Simulation summary

Calculations on the etch step F(g) → F (on the site's own Ge), with the surface's Ge-Ge (the named bond) parted (the first reaction of F• near the Ge-Ge chain bond of (*Ge)(*GeF)GeF2; once the site has reacted with 1 F2) on Ge(110) with one F on each top Ge atom (in-plane supercell area: 1.36 nm2) with HSE06-D3(BJ)//r2SCAN+rVV10 (remark: not checked against measurements) yield a reaction energy relative to the separated reactants of -3.04 eV.

With optB88-vdW//rev-vdW-DF2, we obtain for HCHO(ads) → CH2(ads) + O(ads) on Rh(111) at a F precoverage of 11.9 nm⁻² (periodic surface cell of 1.01 square nanometres) (remark: not checked against measurements) a reaction energy with each species adsorbed separately of 1.20 eV.

Calculations on the reaction Hf(CH3)(NH3)Cp2* → Hf(CH3)(NH2)Cp2* + H* on Hf/N-terminated HfN(100) with rev-vdW-DF2 (remark: this method puts whole depositions too far uphill) yield a reaction energy with each species adsorbed separately of -2.11 eV.

Calculations on the reaction Al(CH3)3* → Al(CH3)2* + CH3* on Al/Co-terminated CoAl(110) precovered with 3.3 PF3 per nm² (0.91 nm² cell) with r2SCAN+rVV10//rev-vdW-DF2 (remark: this method puts whole depositions too far uphill; it may split as it lands; an adsorbed state may be short-lived; the slab's lower magnetic state isn't used) yield a reaction energy with each species adsorbed separately of -1.04 eV.

Calculations on the reaction CH2CHCH2* → CH2CHCH* + H* on Al/Cu-terminated θ-CuAl2(101) with RPBE//rev-vdW-DF2 (remark: not checked against measurements; the surface itself rearranges) yield a reaction energy with each species adsorbed separately of 0.34 eV.

With r2SCAN+rVV10//rev-vdW-DF2, we obtain for dissociation of adsorbed cyclo[C(CH2CH3)CH2CH2CH2CH2] into cyclo[C(CH2CH3)CH2CH2CH2CH]* and H* on Al/Ru-terminated RuAl(110) (remark: not checked against measurements; the slab's lower magnetic state isn't used) a reaction energy with each species adsorbed separately of -0.76 eV.

Calculations on the reaction Y-O + NH3 → Y-NH2 + H-O of one molecule with one Y-O bond in Y2Si2O7 with an amorphous structure (lowest of all such bonds tested) with rev-vdW-DF2 on r2SCAN+rVV10 geometries (remark: the same calculation in r2SCAN+rVV10 missed its lab check on reaction energies; a learned potential made the glass; the search is unsure in glasses with a metal; the attacked bond doesn't fully break) yield an E(product) − E(empty glass) − E(free molecule) of -0.36 eV.

Calculations on the reaction cod* + O* → cyclo[CH2CH2CHCHCH2CHCHCH]* + OH* on Pt(111) (cod: 1,5-cyclooctadiene) with rev-vdW-DF2 (remark: not checked against measurements) yield a reaction energy with each species adsorbed separately of -0.30 eV.

With optB88-vdW//rev-vdW-DF2, we obtain for the reaction ZrCp2Cl2* → Zr(cyclo[CCHCHCHCH])CpCl2* + H* on Al-terminated D023-ZrAl3(110) (remark: this method puts whole depositions too far uphill) a reaction energy with each species adsorbed separately of -0.25 eV.

With PBE0-D3(BJ) on r2SCAN+rVV10 geometries, we obtain for the reaction Si-H + HBr → Si-Br + H2 of one molecule with one Si-H bond in hydrogenated amorphous silicon, with 10% H (modelled as H12Si108) (at one 1.49 Å bond picked for a low transition state, with the attacked Si bonded to H at 1.49, Si at 2.32, Si at 2.32 and Si at 2.35 Å, and the leaving H to 1 Si) (remark: the same calculation in r2SCAN+rVV10 missed its lab check on reaction energies; a learned potential made the glass; some cells of the glass have a lower form) a ΔE_rxn (vs. free molecule + empty glass, by-product removed to the gas phase, negative = favourable) of -0.55 eV.

Calculations on the reaction P-O + H2S → P-SH + H-O of one molecule with one P-O bond in Si32P4O74 model of phosphosilicate glass with one phosphorus atom per eight silicon atoms (lowest of all such bonds tested) with PBE0-D3(BJ) on r2SCAN+rVV10 geometries (remark: the same calculation in r2SCAN+rVV10 missed its lab check on reaction energies; the glass is a bond-switching model) yield an E(product) − E(empty glass) − E(free molecule) of -0.22 eV.

Calculations on the etch step *TiCl2 + HF(g) → *TiCl2-F + H (on 1 O), where F is shared with Ti (HF splitting its H-F bond) on chlorinated rutile TiO2(110) (2.6 terminal Cl/nm², 2.6 bridging Cl/nm²) (1.15 nm² cell, site where one titanium atom initially has bonds of 1.83, 1.84, 1.96 and 2.01 Å to oxygen and 2.47 and 2.50 Å to chlorine) with ωB97M-V//r2SCAN+rVV10 (remark: not checked against measurements; includes the strain of a crowded layer; other bonds change too; sensitive to the slab's thickness; the product isn't quite the equation's) yield a reaction energy relative to the separated reactants of -0.85 eV.

Calculations on the reaction iPr-amd* → CH3CH(CH3)NCCH3* + CH3CH(CH3)N* on Ni/Si-terminated NiSi(010) (axes b < a < c) (iPr-amd: N,N'-diisopropylacetamidinate) with rev-vdW-DF2 (remark: not checked against measurements) yield a reaction energy with each species adsorbed separately of -0.78 eV.

Calculations on the reaction Si-OH + HBr → Si-Br + H2O of one molecule with one Si-OH bond in SiO2 glass with six Si atoms per OH group (represented by Si36O75H6) (at one 1.62 Å bond in a linkage with Si–O–H angle 124°, chosen for a low saddle-point energy, nearest neighbours 4 O for the attacked Si and 1 H plus 1 Si for the leaving O) with rev-vdW-DF2 on r2SCAN+rVV10 geometries (remark: the same calculation in r2SCAN+rVV10 missed its lab check on reaction energies; the glass is a bond-switching model) yield a ΔE_rxn (vs. free molecule + empty glass, by-product removed to the gas phase, negative = favourable) of 0.15 eV.

Calculations on the reaction Ga-O-H* + SiH(NMe2)3 → Ga-O-SiH(NMe2)2* + HNMe2 (next cycle's ligand exchange; following O-H* + GaMe3 → O-GaMe2* + CH4 and then O-GaMe2* + H2O → O-GaMe(OH)* + CH4 and then O-GaMe(OH)* + H2O → O-Ga(OH)2* + CH4; the grafted Ga is bonded to one O and one OH of the surface) on hydroxylated α-cristobalite SiO2(101) (single silanols, 4.9 OH/nm²) (computational cell spanning 1.63 nm^2) with RPBE//r2SCAN+rVV10 (remark: not checked against measurements; the by-product is still bonded; the starting surface has a lower form) yield an E(adsorbed products before desorption) − E(separated reactants) of 0.44 eV.

Calculations on SiHCl3* → SiCl3* + H* on C-precovered, Si-terminated Mo3Si(110) (8.9 C/nm²) (periodic surface cell of 1.35 square nanometres) with rev-vdW-DF2 (remark: not checked against measurements; the surface itself rearranges; an adsorbed state may be short-lived; may include a further rebuilding of the surface) yield a reaction energy with each species adsorbed separately of -1.11 eV.